Calculated properties

r2SCAN+D3(BJ)-ATM predicts that the neutral point defect Ag_Au (site 4 of 4) in triclinic PdAu7Ag4 (space group P-1, No. 2) (relative to the pure elements, supercell of 24 atoms) (remark: doubtful: it includes the strain energy of another functional's geometry) has a formation enthalpy of -0.1 eV.